rVV10 predicts that Ga₄TeSeS₂ (Cm, #8) has a hole effective mass (harmonic mean over directions) of 0.180 m₀, a polycrystalline shear modulus in the Voigt-Reuss-Hill approximation of 15.90 GPa, an aggregate Young's modulus Y (VRH) of 40.40 GPa, a highest Γ-point phonon frequency of the simulation cell of 314.2 cm^-1, an excess enthalpy over a mechanical mixture of C2/m Ga₂SeS and C2/m Ga₂TeS of 7.471 meV per atom and a Poisson's ratio (Voigt–Reuss–Hill average) of 0.270.